First-principles data

Q: What does r2SCAN+rVV10 give for sodium iridium selenide (NaIrSe2) (R-3m, rhombohedral)?
A: The incompressibility is 66 GPa.

Q: What does DFT-r2SCAN give for fresnoite-type Rb2V3O8?
A: The incompressibility is 42 GPa.

Q: What does DFT-HSE06 give for a neutral O vacancy in LiScB2O5 (P-1, triclinic) (oxygen-rich environment)?
A: The ΔEf is 5.86 eV.

Task: estimate the r2SCAN+rVV10 result for Ge5SbTe7 (Cm, monoclinic).
Answer: density 6.27 g/cm3, signed distance to the hull of all other phases (positive above) 59 meV per atom, energy of cohesion 3.15 eV per atom and DOS at EF 0.41 per eV per atom